Calculated properties

rhombohedral HgCd5Te6 in No. 146
functional: r²SCAN
a-axis lattice constant: 8.023 Å
unit cell dimension c: 22.81 Å

tetragonal W8V in No. 139, (110) facet, 6.6 Å thick film
functional: HSE
DOS near EF (about ±0.2 eV): 0.687 states/eV per atom

tetragonal PtFeSc2 in No. 123
functional: PBEsol+SOC
DOS near EF (about ±0.2 eV): 0.316 states/eV per atom

rhombohedral cadmium cyanamide (CdCN2) in No. 166, (10-10) facet, 6.1 Å thick film
functional: HSE
electron affinity (EA): 4.28 eV

monoclinic AuKCl2 in No. 12, (100) facet, 12.2 Å thick film
functional: GGA-PBEsol
remark: doubtful
film thickness (nucleus to nucleus): 9.982 Å

monoclinic Ru2MoV5C2N2 in No. 5
functional: SevenNet-l3i5 (machine-learned potential)
formation enthalpy: -0.40 eV/atom

KBPO4F in Cc
functional: HSE
a-axis lattice constant: 4.340 Å
length of lattice vector b: 7.928 Å
unit cell dimension c: 12.33 Å

tetragonal ZnMo2Ti3 in No. 123
functional: PET-OMat-S (machine-learned potential)
average volume per atom: 15.9 A^3/atom

monoclinic SnMnNa2O4 in No. 10
functional: HSE
largest local spin magnetic moment μ_spin: 4.560 μ_B

hafnium indium carbide MAX phase in No. 194, neutral missing C atom, cell size N_atoms = 32
functional: GGA-PBEsol
DOS near EF (about ±0.4 eV): 0.351 states/eV per atom

monoclinic Sn2Zn2AsSb3 in No. 5, Se-on-Sb substitution (site 1 of 2), 1 out of 12
functional: HSE
calculated ε(lowest unoccupied) − ε(highest occupied): 0.000 eV

rhombohedral IrKSe2 in No. 166, (11-20) facet, 11.6 Å thick film
functional: LDA
remark: doubtful: it includes the strain energy of another functional's geometry
E_surf: 0.96 J/m2

hexagonal Ni6ScP4 in No. 187, neutral missing Ni atom (11-fold site), cell size N_atoms = 33
functional: optB88-vdW
DOS near EF (about ±0.4 eV): 0.539 states/eV per atom

monoclinic InYGeS4 in No. 4, neutral missing In atom, 28-atom cell, chemical potentials of the pure elements
functional: GGA-PBEsol
formation energy: 1.06 eV

cubic Pd2P in No. 225, (111) facet, 9.8 Å thick film
functional: r²SCAN
E_surf: 0.79 J/m2

Zr3IrCoNiAl3 in P3, neutral Ir-on-Al antisite, 27-atom cell, from the pure elements
functional: r²SCAN
formation energy: 0.58 eV

monoclinic ZnHgBe2S4 in No. 8, (010) facet, 7.3 Å thick film
functional: HSE
electron affinity (EA): 3.37 eV

hexagonal lanthanum scandate (LaScO3) in No. 187
functional: MACE-MPA-0 (machine-learned potential)
formation enthalpy: -3.41 eV/atom

Zr3Au2Zn4 in C2/m, (001) surface, 14.0 Å film
functional: r2SCAN+SOC
DOS near EF (about ±0.2 eV): 0.642 states/eV per atom

orthorhombic NiCoFe5Mn in No. 71
functional: r²SCAN
DOS near EF (about ±0.4 eV): 0.674 states/eV per atom
spin polarization near the Fermi level: -47.99 %
largest local spin magnetic moment μ_spin: 2.987 μ_B

hexagonal AlAgY in No. 187, (11-20) facet, 11.4 Å thick film
functional: r²SCAN
remark: doubtful: the cells may differ in a second way, such as a distortion that only some of them made, so their differences needn't come from the stated change
film thickness (nucleus to nucleus): 9.194 Å

Zr2Hf4SeS in Amm2
functional: GGA-PBEsol
DOS near EF (about ±0.4 eV): 0.612 states/eV per atom
arithmetic mean of the Voigt and Reuss shear moduli: 61.20 GPa
Hill-averaged Young's modulus: 159.2 GPa
maximum phonon frequency at Γ (simulation cell): 289.1 cm-1
mixing enthalpy with respect to Cmcm ZrHf2S and Cmcm ZrHf2Se: 2.660 meV/atom
Voigt-Reuss-Hill Poisson ratio ν_VRH: 0.300

Ga8TeSe6S in P3m1, neutral Ga vacancy (site 3 of 8), 48-atom cell, from the pure elements
functional: r2SCAN+D3(BJ)-ATM
remark: doubtful: it includes the strain energy of another functional's geometry
formation energy: 1.50 eV

hexagonal PdTi2N in No. 194, neutral missing Ti atom, 32-atom cell, chemical potentials of the pure elements
functional: r2SCAN+SOC
formation energy: 2.96 eV